Computed values

[rev-vdW-DF2] clean α-Al2O3(0001) surface with an adsorbed W_6 cluster, lowest form found, unreacted with the surface (remark: the same calculation in r2SCAN+rVV10 missed its lab check): energy per atom to break the cluster up completely into isolated adatoms on the surface = 3.46 eV, energy to remove one atom from the cluster as an isolated adatom = 4.32 eV, energy per atom relative to the bulk metal = 2.75 eV, Eb = (E_slab + n E_atom − E_cluster/slab)/n = 5.98 eV, E_frag (4 + 2 atoms, fragments adsorbed) = 4.81 eV, E_frag (3 + 3 atoms, fragments adsorbed) = 4.74 eV
[HSE06+D3(BJ)//r2SCAN+rVV10] Bi_6 on Si(100)-(2×1) fully terminated by H at one H per dimer atom, lowest form found, unreacted with the surface (remark: the same calculation in r2SCAN+rVV10 missed its lab check; rests on an intact structure that is metastable against reacting with the surface): energy per atom to break the cluster up completely into isolated adatoms on the surface = 1.85 eV
[RPBE] Cu cluster with 6 atoms on Mo(110), lowest form found, unreacted with the surface (remark: the same calculation in r2SCAN+rVV10 missed its lab check): energy per atom to break the cluster up completely into isolated adatoms on the surface = 0.20 eV, energy to remove one atom from the cluster as an isolated adatom = 0.29 eV, energy per atom relative to the bulk metal = -0.11 eV, Eb = (E_slab + n E_atom − E_cluster/slab)/n = 3.15 eV, E_frag (4 + 2 atoms, fragments adsorbed) = 0.41 eV, E_frag (3 + 3 atoms, fragments adsorbed) = 0.47 eV
[DFT (PBEsol)] Al_2 on NH-terminated TiN(111), NH filling every site of the next N layer, lowest form found, unreacted with the surface (remark: the same calculation in r2SCAN+rVV10 missed its lab check; an idealized termination): energy per atom to break the cluster up completely into isolated adatoms on the surface = -0.12 eV, energy to remove one atom from the cluster as an isolated adatom = -0.25 eV, energy per atom relative to the bulk metal = 0.17 eV, Eb = (E_slab + n E_atom − E_cluster/slab)/n = 3.64 eV
[RPBE] a 2-atom Mn cluster on bare cubic TaN(100), distorted, lowest form found, unreacted with the surface (remark: the same calculation in r2SCAN+rVV10 missed its lab check; rests on an intact structure that is metastable against reacting with the surface; a soft, vacancy-free slab, unlike the real crystal): energy per atom to break the cluster up completely into isolated adatoms on the surface = 0.38 eV, energy to remove one atom from the cluster as an isolated adatom = 0.76 eV, Eb = (E_slab + n E_atom − E_cluster/slab)/n = 1.98 eV
[DFT (PBEsol)] 2-atom Ir cluster on bare β-Mo2N(001), lowest form found, unreacted with the surface (remark: the same calculation in r2SCAN+rVV10 missed its lab check; rests on an intact structure that is metastable against reacting with the surface): energy per atom to break the cluster up completely into isolated adatoms on the surface = -0.33 eV, energy to remove one atom from the cluster as an isolated adatom = -0.66 eV, energy per atom relative to the bulk metal = 1.49 eV, Eb = (E_slab + n E_atom − E_cluster/slab)/n = 6.88 eV
[DFT (PBEsol)] 2-atom aluminum nucleus on the clean ZrN(100) surface, lowest form found, unreacted with the surface (remark: the same calculation in r2SCAN+rVV10 missed its lab check): energy per atom to break the cluster up completely into isolated adatoms on the surface = 0.28 eV, energy to remove one atom from the cluster as an isolated adatom = 0.55 eV, energy per atom relative to the bulk metal = 0.17 eV, Eb = (E_slab + n E_atom − E_cluster/slab)/n = 3.64 eV
[r2SCAN+rVV10] cluster of 4 Cu atoms on Ru(0001) precovered with 0.25 ML of O at hcp sites in a (2×2) pattern, lowest form found, unreacted with the surface (remark: this method missed its lab check; rests on an intact structure that is metastable against reacting with the surface; the slab's magnetism may be an artefact): energy per atom to break the cluster up completely into isolated adatoms on the surface = 0.40 eV, energy to remove one atom from the cluster as an isolated adatom = 0.45 eV, energy per atom relative to the bulk metal = 0.58 eV, Eb = (E_slab + n E_atom − E_cluster/slab)/n = 3.56 eV, E_frag (2 + 2 atoms, fragments adsorbed) = 0.85 eV
[rev-vdW-DF2] Al4 on S-deficient monolayer MoS2 (freestanding, one S vacancy per 16 top S sites), lowest form found, unreacted with the surface (remark: the same calculation in r2SCAN+rVV10 missed its lab check; each separated part has a vacancy of its own): energy per atom to break the cluster up completely into isolated adatoms on the surface = 0.19 eV, energy to remove one atom from the cluster as an isolated adatom = 0.16 eV, E_frag (2 + 2 atoms, fragments adsorbed) = -0.35 eV
[DFT (PBEsol)] Ag_4 cluster adsorbed on the α-cristobalite SiO2(101) surface at a coverage of 4.9 single silanols/nm², lowest form found, unreacted with the surface (remark: the same calculation in r2SCAN+rVV10 missed its lab check): energy per atom to break the cluster up completely into isolated adatoms on the surface = 1.31 eV, energy per atom relative to the bulk metal = 1.55 eV, Eb = (E_slab + n E_atom − E_cluster/slab)/n = 1.54 eV, E_frag (2 + 2 atoms, fragments adsorbed) = 0.73 eV
[r2SCAN+rVV10] 2-atom Cu cluster on β-Si3N4(0001) with 6.0 Si-H and 6.0 NH per nm², lowest form found, unreacted with the surface (remark: this method missed its lab check): energy per atom to break the cluster up completely into isolated adatoms on the surface = 1.03 eV, energy to remove one atom from the cluster as an isolated adatom = 2.07 eV, energy per atom relative to the bulk metal = 2.21 eV, Eb = (E_slab + n E_atom − E_cluster/slab)/n = 1.93 eV
[rev-vdW-DF2] a 4-atom W cluster on bare MgO(100), lowest form found, unreacted with the surface (remark: the same calculation in r2SCAN+rVV10 missed its lab check; the flat form isn't level): energy per atom to break the cluster up completely into isolated adatoms on the surface = 3.29 eV, energy to remove one atom from the cluster as an isolated adatom = 4.78 eV, energy per atom relative to the bulk metal = 3.77 eV, Eb = (E_slab + n E_atom − E_cluster/slab)/n = 4.97 eV, E_frag (2 + 2 atoms, fragments adsorbed) = 4.72 eV